A neutral Te vacancy (site 1 of 2) in In2Ga2Se3Te [P3m1] (48-atom cell, from the pure elements) was studied in SevenNet-l3i5+D3(BJ) (machine-learned potential), where its E_form equals 1.86 eV. Within PET-OMat-S (machine-learned potential), a neutral Al vacancy (site 3 of 3) in Al6PAs5 [P-4m2] (48-atom cell, from the pure elements) (remark: doubtful: the cell, or its vacuum, may be too small for this result) is found to have an E_form of 3.24 eV. Within PBEsol, neutral interstitial Zn in tetragonal ordered Hg0.4Zn0.6S0.8Se0.2 [I-4m2, #119] (30 atoms per supercell, pure elements as reference) is found to have an E_form of 1.79 eV. A neutral Hg vacancy in tetragonal AgCuHgSnTe4 [I-4, #82] (32 atoms per supercell, pure elements as reference) was studied in r2SCAN (remark: doubtful), where its E_form equals 1.04 eV. A neutral Li vacancy in orthorhombic ordered Na0.75Li0.25I [Cmmm, #65] (32 atoms per supercell, pure elements as reference) was studied in PBEsol, where its E_form equals 3.44 eV. Within PBEsol, a neutral Te-on-Zn antisite in KLiZnTe2 [I-4m2] (25-atom cell, from the pure elements) is found to have an E_form of 2.11 eV. Within PET-MAD-S 1.6 (machine-learned potential), neutral H in an interstitial position in hexagonal MgCdZnSe3 [P6_3mc, #186] (36 atoms per supercell, pure elements as reference) is found to have an E_form of 2.03 eV. Neutral Cu in an interstitial position in orthorhombic Cd6SSe2Te3 [Pmm2, #25] (24 atoms per supercell, pure elements as reference) was studied in r2SCAN+D3(BJ) (remark: doubtful: it includes the strain energy of another functional's geometry), where its E_form equals 1.98 eV. A neutral Zr vacancy in orthorhombic MgZrCo [Cmcm, #63] (36 atoms per supercell, pure elements as reference) was studied in MACE-MPA-0 (machine-learned potential), where its E_form equals 3.32 eV. A neutral Cu vacancy (site 1 of 2) in hexagonal YbCu2 [P6_3/mmc, #194] (36-site supercell, μ_Yb at the Yb-rich limit) was studied in r2SCAN (remark: doubtful), where its E_form equals 0.99 eV. Within PBEsol+D3(BJ), a neutral Te vacancy (site 1 of 4) in Ga8Te4Se3S [P1] (32-atom cell, from the pure elements) (remark: doubtful: it includes the strain energy of another functional's geometry) is found to have an E_form of 2.64 eV. A neutral Sc vacancy (site 1 of 3) in monoclinic Sc5GaN6 [C2/m, #12] (36 atoms per supercell, pure elements as reference) was studied in mBEEF (remark: doubtful: it includes the strain energy of another functional's geometry), where its E_form equals 9.77 eV. Within PBEsol, a neutral vanadium-on-Mn antisite defect in tetragonal V2MoMn [P4/mmm, #123] (32 atoms per supercell, pure elements as reference) is found to have an E_form of 0.26 eV. Within PBEsol, a neutral Cl vacancy in a sheet of AsSeCl (36 atoms per supercell, pure elements as reference) is found to have an E_form of 1.97 eV. A neutral Hf vacancy (16-fold site) in Hf3Pd2Al7 [C2/m] (36-atom cell, from the pure elements) was studied in AM05 (remark: doubtful: it includes the strain energy of another functional's geometry), where its E_form equals 3.80 eV. Within PET-MAD-S 1.6 (machine-learned potential), a neutral Zr vacancy (site 2 of 4) in trigonal HfZr4TiN6 [P3m1, #156] (36 atoms per supercell, pure elements as reference) is found to have an E_form of 2.69 eV. A neutral Rh vacancy in rhombohedral Ta2RhC [R-3m, #166] (28 atoms per supercell, pure elements as reference) was studied in r2SCAN+SOC (remark: doubtful: it includes the strain energy of another functional's geometry), where its E_form equals 2.97 eV. A neutral P vacancy (site 2 of 5) in monoclinic SbP5 [Cm, #8] (60-site supercell, μ_Sb at the Sb-rich limit) was studied in SevenNet-0 (machine-learned potential) (remark: doubtful: it includes the strain energy of another functional's geometry), where its E_form equals 0.90 eV. Within optB88-vdW, neutral interstitial Pd in tetragonal PbPdF4 [I4/mcm, #140] (24 atoms per supercell, pure elements as reference) (remark: doubtful: it includes the strain energy of another functional's geometry) is found to have an E_form of 2.29 eV. A neutral Cd vacancy (site 3 of 4) in monoclinic MgCd4HgTe6 [Cm, #8] (36 atoms per supercell, pure elements as reference) was studied in r2SCAN, where its E_form equals 3.01 eV. Within PBEsol, a neutral Ti vacancy (site 3 of 4) in rhombohedral Ti4NbCN4 [R3m, #160] (40 atoms per supercell, pure elements as reference) (remark: doubtful) is found to have an E_form of 3.55 eV. A neutral Sb vacancy (site 1 of 2) in tetragonal Pd12CuSb3 [P4/mmm, #123] (32 atoms per supercell, pure elements as reference) was studied in PBEsol, where its E_form equals 3.11 eV. A neutral B-on-C antisite defect in orthorhombic UB2C [Pmma, #51] (32 atoms per supercell, pure elements as reference) was studied in PBEsol, where its E_form equals 1.08 eV. Within HSE06, a neutral Pd-on-Zn antisite (4-fold site) in Sr2Pd2Zn3 [C2/m] (28-atom cell, from the pure elements) (remark: doubtful: it includes the strain energy of another functional's geometry) is found to have an E_form of -0.21 eV. Within r2SCAN+D3(BJ), a neutral Ga-on-P antisite defect (site 3 of 8) in trigonal ordered Ga0.75Al0.25P [P3m1, #156] (48 atoms per supercell, pure elements as reference) is found to have an E_form of 2.88 eV. Within PBEsol, a neutral Ni vacancy (7-fold site) in hexagonal ordered Sr0.5Ca0.5Ni2Sn [P-6m2, #187] (32 atoms per supercell, pure elements as reference) is found to have an E_form of 0.33 eV. Within PBEsol, a neutral Fe-on-Si antisite in FeAlSi [I4mm] (27-atom cell, from the pure elements) is found to have an E_form of 0.11 eV. A neutral Ge-on-Cu antisite (4-fold site) in La2Cu3Ga4Ge [P-4m2] (40-atom cell, from the pure elements) was studied in HSE06 (remark: doubtful: it includes the strain energy of another functional's geometry), where its E_form equals -0.01 eV. Within r2SCAN, a neutral N vacancy (next to 3 Hf and 3 Zr) in trigonal ordered Hf0.5Zr1.5SnN [P3m1, #156] (32 atoms per supercell, pure elements as reference) (remark: doubtful) is found to have an E_form of 3.61 eV. A neutral Ge-on-Rh antisite defect in triclinic Y3RhGe3 [P-1, #2] (28 atoms per supercell, pure elements as reference) was studied in HSE06 (remark: doubtful: it includes the strain energy of another functional's geometry), where its E_form equals 1.91 eV. Within SevenNet-l3i5 (machine-learned potential), a neutral Cu-on-Pt antisite defect in orthorhombic Pt2Cu3Zn3 [Pmmm, #47] (32 atoms per supercell, pure elements as reference) is found to have an E_form of 1.11 eV. Within PET-OMat-S (machine-learned potential), a neutral Hf-on-Ti antisite defect in monoclinic ordered Hf0.5Ti0.5MoN2 [C2/m, #12] (32 atoms per supercell, pure elements as reference) is found to have an E_form of 0.52 eV.